Calculations on GePb6C7 (R3m) with optB88-vdW yield a DOS within ~0.4 eV of E_F of 0.352 states/eV per atom. Calculations on TaN (P63/mmc) with DFT-PBE (remark: without LO-TO splitting) yield a maximum zone-center phonon frequency (no LO-TO splitting) of 651 cm^-1.